First-principles data

monoclinic Al2Ga4NP3As2 (Pm, No. 6)
functional: DFT-PBEsol
ΔEf: -0.36 eV atom⁻¹